Calculated properties

DFT (r2SCAN) run on orthorhombic Mn₂Co₄Ga (Immm) finished: volume = 11.5 Å³ per atom
r²SCAN+U run on rhombohedral Cu₂WReO₆ (R-3) finished: mass density = 9.22 g/cc, energy relative to competing phases = 185 meV/atom
r²SCAN+rVV10 run on monoclinic YZrAsS₅ (P2₁) finished: total magnetic moment per atom = 0.00 μB/atom
r²SCAN+rVV10 run on La3Th9Sb13Te3 (R3) finished: mass density = 8.70 g/cc, energy relative to competing phases = 27 meV/atom, E_coh per atom = 5.28 eV per atom
r²SCAN+rVV10 run on orthorhombic ZrMnP₂S (Pmmn) finished: ΔEf = -1.04 eV per atom
PBEsol+DMFT at 600 K with a fixed double counting, paramagnetic run on rhombohedral Nb₂Cr₃C₄ (R-3m), double counting: fixed, bands: pbesol, kelvin: 600 finished: PM-state E_gap (DMFT) = 0.0 eV, largest PM-state long-lived site magnetic moment along one axis calculated with DMFT = 1.78 μ_B, maximum instantaneous local moment along a single axis (DMFT) = 2.47 μ_B
r²SCAN+rVV10 run on PdTiS2 (P-3m1) finished: total magnetic moment per atom = 0.00 μB/atom
r²SCAN+rVV10 run on triclinic WSb₂Se₅ (P1) finished: calculated band-gap energy = 0.16 eV